| Formula | System | Method | Remark | Ti-N bond length (min) [angstrom] | Maximum bond distance r_max(Ti–N) [angstrom] | Distance from Ti to the nearest surface O atom [angstrom] | Maximum Ti–O bond distance to the substrate [angstrom] | Vertical distance above the highest heavy atom of the adsorbate-free surface [angstrom] |
|---|---|---|---|---|---|---|---|---|
| hydroxylated hexagonal La2O3(0001) with a surface OH concentration of 10.0 × 10¹⁴ cm⁻² | Ti atom (in C6H18N3Ti; bonded to 3 N, and to 2 O of the surface) of the adsorbed product of the step O-H* + Ti(NMe2)4 → O-Ti(NMe2)3* + HNMe2, coverage 0.83 per nm² | r²SCAN+rVV10 | one of several forms of this termination; the surface is metastable, as it has a lower form; the product may have lower forms | 1.96 | 2.05 | 1.79 | 2.12 | 1.4 |